When 1T-SnSe2 is calculated with r2SCAN+rVV10, the orientation-averaged linear expansion coefficient α(300 K) is 11.0 10⁻⁶/K, the linear thermal expansivity α averaged over the range 300–1000 K is 11.2 10⁻⁶/K, the fully quasi-harmonic thermal expansion coefficient at 300 K is 12.0 10⁻⁶/K, the Gruneisen constant at 300 K is 0.53, the thermal pressure coefficient at 300 K is 0.80 MPa/K and the volumetric expansion from zero-point vibrations relative to the static lattice is 0.29 % of volume.